Crystal & Symmetry & Method & Remark & Static dielectric constant \\
\hline
MgAs2 & Pna21 & PBEsol & - & 11 \\
Al$_2$Ga$_3$P$_3$Se$_3$ & Pm, monoclinic & PBEsol & doubtful & 11 \\